Simulation summary

KGd(SO4)2·H2O (space group P2_1/c, monoclinic) by r2SCAN meta-GGA => first-neighbor distance r(H–O) 0.97 Å, first-neighbor distance r(S–O) 1.46 Å, first-neighbor distance r(Gd–O) 2.33 Å, first-neighbor distance r(K–O) 2.70 Å